First-principles data

When gaseous Ru(CO)(CNMe) (name: carbonyl(methyl isocyanide)ruthenium) is calculated with binary-encounter-Bethe (BEB) theory on G0W0 levels//ωB97X-D3(BJ) (remark: not checked against measurements; a ground state's spin is unsure), the total electron-impact ionization cross section at 8 eV is 0.524 Å², the total electron-impact ionization cross section at 10 eV is 1.85 Å², the total electron-impact ionization cross section at 12 eV is 3.11 Å², the total electron-impact ionization cross section at 15 eV is 5.15 Å², the total electron-impact ionization cross section at 20 eV is 8.87 Å² and the total electron-impact ionization cross section at 30 eV is 13.9 Å².
We ran binary-encounter-Bethe (BEB) theory on Hartree-Fock orbitals with an ωB97M-V threshold on gaseous Fe(PF3) (name: (trifluorophosphine)iron) (remark: not checked against measurements; a ground state's spin is unsure) and found that its total electron-impact ionization cross section at 8 eV is 0.507 Å² and its total electron-impact ionization cross section at 10 eV is 1.18 Å².
When gaseous RhH(chd) (name: (1,3-cyclohexadiene)hydridorhodium) is calculated with binary-encounter-Bethe (BEB) theory on Hartree-Fock orbitals with an ωB97M-V threshold (remark: not checked against measurements), the total electron-impact ionization cross section at 8 eV is 0.108 Å².
When gaseous AlMe2(AsH3) (name: (arsine)dimethylaluminium) is calculated with binary-encounter-Bethe (BEB) theory on G0W0 levels//ωB97X-D3(BJ) (remark: not checked against measurements), the total electron-impact ionization cross section at 8 eV is 0.554 Å², the total electron-impact ionization cross section at 10 eV is 1.19 Å², the total electron-impact ionization cross section at 12 eV is 2.18 Å², the total electron-impact ionization cross section at 15 eV is 4.31 Å², the total electron-impact ionization cross section at 20 eV is 8.34 Å² and the total electron-impact ionization cross section at 30 eV is 13.3 Å².
We ran binary-encounter-Bethe (BEB) theory on Hartree-Fock orbitals with an ωB97M-V threshold on gaseous Nb(NtBu)F (name: (tert-butylimido)fluoroniobium) (remark: not checked against measurements) and found that its total electron-impact ionization cross section at 8 eV is 0.146 Å² and its total electron-impact ionization cross section at 10 eV is 0.710 Å².
When gaseous ZrCpCl (name: chloro(cyclopentadienyl)zirconium) is calculated with binary-encounter-Bethe (BEB) theory on G0W0 levels//ωB97X-D3(BJ) (remark: not checked against measurements), the total electron-impact ionization cross section at 8 eV is 0.567 Å², the total electron-impact ionization cross section at 10 eV is 1.42 Å², the total electron-impact ionization cross section at 12 eV is 2.90 Å², the total electron-impact ionization cross section at 15 eV is 5.74 Å², the total electron-impact ionization cross section at 20 eV is 10.3 Å² and the total electron-impact ionization cross section at 30 eV is 16.3 Å².
When gaseous Hf(NMe2)3(O2CH) (name: tris(dimethylamido)(formato)hafnium) is calculated with binary-encounter-Bethe (BEB) theory on Hartree-Fock orbitals with an ωB97M-V threshold (remark: not checked against measurements), the total electron-impact ionization cross section at 8 eV is 0.0522 Å², the total electron-impact ionization cross section at 10 eV is 0.660 Å², the total electron-impact ionization cross section at 12 eV is 1.62 Å², the total electron-impact ionization cross section at 15 eV is 3.95 Å², the total electron-impact ionization cross section at 20 eV is 10.1 Å² and the total electron-impact ionization cross section at 30 eV is 20.0 Å².
We ran binary-encounter-Bethe (BEB) theory on Hartree-Fock orbitals with an ωB97M-V threshold on gaseous Fe(C4H6)(CO) (name: (butadiene)(carbonyl)iron) (remark: not checked against measurements; spin-contaminated) and found that its total electron-impact ionization cross section at 8 eV is 0.165 Å², its total electron-impact ionization cross section at 10 eV is 0.778 Å², its total electron-impact ionization cross section at 12 eV is 1.44 Å² and its total electron-impact ionization cross section at 15 eV is 2.51 Å².